First-principles data

Task: estimate the HSE06 hybrid DFT result for CrCd7Hg8Te8S8 in P1.
Answer: theoretical band gap 0.37 eV

Task: estimate the RPBE result for the (10-11) surface of AlFe8 in R-3 (slab: large).
Answer: adsorption energy of H by RPBE -0.508 eV, adsorption energy of CO by RPBE -1.44 eV and adsorption energy of H less that of CO by RPBE 0.94 eV

Q: What does r2SCAN meta-GGA give for Sr8Cr7O32Se in P1?
A: The net magnetic moment is 0.00 μB/atom.

Q: What does the study of a defect (r2SCAN, against HSE06's band edges) give for a Sn substitutional on S in AlZnPS in R3m?
A: The defect's formation energy in mid-gap, under the growth that favours it is 2.81 eV.

Task: estimate the r2SCAN+rVV10 result for Ga31MoSb8As24 in Cm.
Answer: volume 24.0 Å³/atom

Q: What does r2SCAN, averaged at 300 K, over all directions give for BaThO3 in Pm-3m?
A: The mean hole mass is 0.73 mₑ.

Task: estimate the DD-RSH-CAM result for SnAl4O7 in C2/c.
Answer: theoretical band gap by DD-RSH-CAM 5.31 eV

Task: estimate the r2SCAN+rVV10 result for ordered Sn0.5Ge0.5Te in R3m (non-spin-polarized).
Answer: volume 29.5 Å³/atom

Task: estimate the GGA-PBEsol result for Mo4N3 in Imm2.
Answer: shear modulus 194 GPa and Young's modulus 494 GPa

Q: What does r2SCAN meta-GGA give for ordered GdGa0.875Al0.125O3 in P-1?
A: The shear modulus is 94 GPa and the Young's modulus is 242 GPa.

Q: What does r2SCAN+rVV10 give for Y2O4 in C2/m?
A: The depth of the self-trapped electron's level is 4.41 eV, the electron self-trapping energy is 2.81 eV and the self-trapping energy of an electron on a metal or metalloid is 0.00 eV.

Task: estimate the G₀W₀@r2SCAN, with the vacuum from r2SCAN result for the (01-12) surface of SrBa2TeO6 in R-3 (remark: from the mean of two faces 0.7 eV apart; about 1.2 eV less on a face of like energy).
Answer: electron affinity by G0W0 0.15 eV and ionisation energy by G0W0 at the most stable face 6.19 eV

Q: What does r2SCAN+U give for V7CoBa24O40 in Imm2?
A: The formation energy is -2.90 eV/atom.

Task: estimate the r2SCAN+rVV10 result for ScZnCsSe3 in Cmcm.
Answer: density 4.82 g/cm³, energy above competing phases -22 meV/atom and cohesive energy 4.01 eV/atom

Task: estimate the HSE06 hybrid DFT result for Zn6VO4(PO4)3 in P1.
Answer: theoretical least direct gap 5.21 eV

Task: estimate the r2SCAN+rVV10 result for InBaSb in P4/nmm.
Answer: volume 39.7 Å³/atom

Q: What does r2SCAN+rVV10 give for Sn8TiHg7Ag16Se32 in Cm?
A: The net magnetic moment is 0.00 μB/atom.

Q: What does the study of adsorption in HSE06 (starting from r2SCAN's structures) give for the (100) surface of Al2CuAgTe4 in I-4?
A: The adsorption energy of CO by HSE06 is -0.62 eV.

Q: What does HSE06 hybrid DFT give for FeAl31Bi16Sb16 in C2?
A: The theoretical band gap is 0.77 eV.

Task: estimate the r2SCAN+rVV10 result for rhombohedral CuLaO3.
Answer: density 7.32 g/cm³, energy above competing phases -49 meV/atom and cohesive energy 5.72 eV/atom

Q: What does r2SCAN meta-GGA give for HfTi4N in C2/c?
A: The elongation of the equilibrium shape is 1.07, the flatness of the equilibrium shape is 1.007, the share of the equilibrium shape on its main form of face is 14 %, the mean surface energy of the equilibrium shape is 2.25 J/m², the formation energy of a 5 nm particle is -0.420 eV per atom and the sphericity of the equilibrium shape is 0.97.

Q: What does r2SCAN meta-GGA give for Pt3BaSi in P4mm?
A: The formation energy is -0.90 eV/atom.

Task: estimate the the study of adsorption in HSE06+D4 (starting from r2SCAN's structures) result for the (11-20) surface of RuCoNb in P6_3/mmc.
Answer: adsorption energy of O by HSE06+D4 -2.13 eV

Task: estimate the r2SCAN meta-GGA result for InNi6Cr in P4/mmm.
Answer: formation energy -0.01 eV/atom